DFT results

An O atom (bonded to 1 In and 2 Ga at 1.84 to 2.03 Å) in amorphous In-Ga-Zn-O (In:Ga:Zn = 2:2:1) (defect-free, quenched sample 1) was studied in r2SCAN meta-GGA (remark: such values missed their lab check; a learned potential made the glass), where its oxygen-17 quadrupolar coupling C_Q equals 5.02 MHz and its quadrupole asymmetry parameter η equals 0.30.

C substituting for Si at the coincidence interface of C54 TiSi2(001) with Si-terminated 3C-SiC(111) (substituting on the most open Si site, one solute atom per 0.59 nm², matched at 3:7 surface cells, rotated by 10.7°, SiC strained by 1.6% and 1%, with a the shortest axis and c the longest) was studied in r2SCAN meta-GGA (remark: not checked against measurements; an idealized interface, with no sites tried inside the SiC; the solute relaxes over 1 Å off that site), where its segregation energy from substitutional solution in the TiSi$_2$ bulk (negative when the solute is bound) equals -2.53 eV.

Within r2SCAN+rVV10, ZrCl$_4$ precursor or reactant on an unpassivated cubic TaN (100) surface, distorted (coverage 0.65 per nm², intact) (remark: the thin slab distorts; the surface is metastable, as it has a lower form) is found to have a min. d(Zr–Ta), adsorbate Zr to surface Ta of 2.90 Å, a min. d(Cl–Ta), adsorbate Cl to surface Ta of 2.51 Å, a min. d(Zr–N), adsorbate Zr to surface N of 2.17 Å and a maximum change in Zr–Cl bond length upon adsorption of 0.241 Å.

Within ωB97X-D3(BJ), gaseous Sn(O2CH)⁺ (singlet, cation of: (formato)tin) is found to have a Hirshfeld charge of the tin atom of 1.06 e and a Hirshfeld charge on the formato ligand of -0.06 e.

aqueous-phase scission of the gallium–phosphorus bond in Ga(OH)$_2$(H$_2$O)-PH$_2$ (a molecular model for GaP) by the OH⁻ ion (4 further explicit waters, etchant at 1 mol/L, hydrolysis) was studied in ωB97M-V/C-PCM//B3LYP-D4 (remark: this method missed its lab check; in ωB97M-V/SMD it lies below a neighboring minimum, so is no barrier from that side; includes the metal's uptake of water; the metal may hold too few waters), where its G(TS2) − G(separated reactants) for H transfer at 25 °C equals 6.2 kJ/mol.

Within HSE06 on r2SCAN geometries, an In atom (neighbours O at 2.07, 2.09, 2.16, 2.21 and 2.34 Å; nearest metal Zn at 3.21 Å; 2.28 Å from the defect) at an O vacancy (charge +1; the missing O was bonded to 2 In and 2 Zn; nearest metals In at 1.8 Å, In at 2.3 Å, Zn at 2.5 Å, Zn at 2.9 Å and Zn at 2.9 Å) in amorphous ternary oxide containing indium and zinc in a mole ratio of 1 to 3 (remark: not checked against measurements; a learned potential made the glass; it may ionize in a larger cell; this method's Ga and In couplings were 30 to 70% too small in two measured radicals; the isotropic part lacks core polarization; this form is never the stable one in HSE06) is found to have a ¹¹⁵In Fermi contact hyperfine coupling of 481 MHz, a smallest-magnitude eigenvalue of the In-115 hyperfine matrix of 468 MHz, a principal ¹¹⁵In hyperfine coupling constant of intermediate magnitude of 470 MHz and a principal hyperfine parameter A$_{ii}$ of ¹¹⁵In (largest in magnitude) of 505 MHz.

hcp Ru (11$\bar{2}$4)[1$\bar{1}$00] symmetric tilt grain boundary containing C (one solute atom per 0.65 nm²) was studied in RPBE (remark: only its sign in r2SCAN was checked against measurements), where its change in ideal work of separation per segregant atom, Rice-Wang thermodynamic model, segregant remaining at its as-fractured site (negative if embrittling) equals -0.34 eV.

A Zn atom (bonded to 4 O; 2.40 Å from the defect) at interstitial H (charge -1; as a hydroxyl; nearest metals Zn at 2.4 Å, In at 2.6 Å, In at 2.8 Å, In at 2.9 Å and In at 3.1 Å) in amorphous In-Ga-Zn oxide (In:Ga:Zn = 5:1:6) was studied in r2SCAN meta-GGA (remark: not checked against measurements; a learned potential made the glass; metals trap two of the electrons, and in HSE06 such forms are almost never as stable as charge +1; includes a lasting rearrangement of the glass; without the cell's charged background, about 0.2 eV higher per unit of positive charge; with the core hole its sign may differ), where its initial-state chemical shift of the Zn 1s binding energy from its mean in the defect-free film equals 0.20 eV and its initial-state chemical shift of the Zn 1s XPS binding energy from the same atom's defect-free value equals 0.03 eV.